Simulation summary

compound & symmetry & system & theory & smallest-magnitude principal value of the ¹³C hyperfine tensor [MHz] & ¹³C hyperfine principal value A_2 (intermediate in magnitude) [MHz] & largest-magnitude principal value of the ¹³C hyperfine tensor [MHz] & core polarisation term of the ¹³C isotropic HFCC [MHz] \\
\hline
diamond (C) & - & Ge_{C}–V_{C} complex, charge 0, spin 1, about D3d symmetry, nucleus: C with 3 C at 1.51 to 1.53 Å and 1 Ge at 2.02 Å, with the most spin, mean of 6 alike & DFT-HSE06 & 32.0 & 32.1 & 74.1 & -15.9 \\
4H-SiC & P6_3mc & Ti_{Si}–N_{i} complex, 4H polytype, charge 0, spin 1/2, on the quasi-cubic site of Si, about Cs symmetry, nucleus: C with 4 Si at 1.85 to 1.90 Å, 2.56 Å from the atom with the most spin, mean of 2 alike & DFT-HSE06 & 15.8 & 16.0 & 27.1 & -3.35 \\